[r2SCAN+rVV10] one Ga atom on suspended single-layer 1T-HfS₂ with a closest-spaced pair of V_S, one per face, where it lands (remark: the spin state depends on the k-mesh): Hirshfeld moment of Ga = 0.15 μB, net spin moment = 3 μB